{"compound": "NbAu2", "space_group": "P6/mmm", "system": "point defect Ta_Nb, 1 in 9", "method": "SG4", "DOS near EF (about ±0.4 eV) [states/eV per atom]": 0.354}